{"formula": "amorphous InGaZnO4", "case": "O atom (neighbours Zn at 1.97 Å (which has 4 O), Zn at 2.05 Å (4 O), Zn at 2.06 Å (5 O), In at 2.09 Å (5 O)), melt-quench model no. 1, without defects, 1 eV smearing, energy calibration from the experimental ZnO peak position", "xc": "r2SCAN with a full core hole", "remark": "not checked against measurements; a learned potential made the glass", "X-ray absorption cross-section σ at O K-edge peak 1 of 3 [Mb]": 1.26, "maximum cross-section σ_max of O K-edge absorption peak 2 of 3 [Mb]": 0.89, "peak absorption cross section σ_peak at the oxygen K edge (3rd peak out of 3) [Mb]": 0.45}
{"formula": "a-SiO2 slab with 4.1 surface OH per nm²", "case": "bis(acetylacetonato)dicarbonylruthenium adsorbed, 1.45 nm² periodic slab model", "xc": "r2SCAN+rVV10", "remark": "one patch of a glass that a learned potential made; the slab has a lower form", "shortest distance from the molecule's O to the surface's H [angstrom]": 1.76, "net Bader charge of the adsorbed molecule [e]": 0.08}